Calculated properties

At the r2SCAN level, the barium titanium tin oxide Ba₂TiSnO₆ (Fm-3m) shows a compression modulus of 169 GPa.

At the r²SCAN+rVV10 level, Cu₃SbTe₄ (I-42m) shows a compression modulus of 57 GPa.

At the r²SCAN+U level, the copper zinc oxide Cu₂ZnO₄ (I4₁/amd) shows a compression modulus of 99 GPa.

At the r2SCAN level, the strontium bismuth oxide SrBiO₃ (R3) shows a compression modulus of 95 GPa.

According to r²SCAN+U, the bismuth magnesium manganese oxide Bi₂MgMnO₆ (P2₁/c) has a compression modulus of 111 GPa.

At the r2SCAN level, N₃O₂Zr₈ (R-3m) shows a compression modulus of 179 GPa.

At the r²SCAN+rVV10 level, the strontium scandium oxide SrSc₂O₂ (I4/mmm) shows a compression modulus of 46 GPa.

At the r²SCAN+rVV10 level, the yttrium scandium oxide YSc₃O₆ (P2₁/m) shows a compression modulus of 187 GPa.

At the r2SCAN level, the niobium telluride Nb₅Te₄ (I4/m) shows a compression modulus of 82 GPa.

At the r²SCAN+rVV10 level, DySb3S6 (P21/m) shows a compression modulus of 35 GPa.

According to r²SCAN+U, Sr4Cu2O7 (P21/c) has a compression modulus of 105 GPa.

According to r2SCAN, the Rh-Pt compound Rh₅Pt₄ (I4/mmm) has a compression modulus of 279 GPa.

According to r2SCAN, the scandium zirconium nitride ScZr₅N₆ (C2/m) has a compression modulus of 256 GPa.

At the r2SCAN level, ullmannite nickel antimony sulfide shows a compression modulus of 102 GPa.

At the r²SCAN+U level, Ca2VO3 (C2/m) shows a compression modulus of 135 GPa.

At the r2SCAN level, the calcium gallium oxide Ca₂Ga₂O₅ (Pbca) shows a compression modulus of 86 GPa.